amorphous SiO2 with 4.1 OH per nm², reaction O-H* + RuO4 → O-RuO3(OH)* at a full inhibitor layer of butyl(dimethylamino)dimethylsilane (bound by SiMe2(nBu)(NMe2) + H* → SiC6H15* + C2H7N; 2.1 per nm²), less one molecule per cell,, 1.45 nm² cell by r2SCAN+rVV10 (remark: one patch of a glass that a learned potential made; the slab has a lower form) -> shortest of 4 reacting H–O distances in the TS geometry 1.08 Å, maximum reacting H-O separation at the transition state among 4 1.35 Å, Ru–O distance between the reacting atoms in the transition state 2.24 Å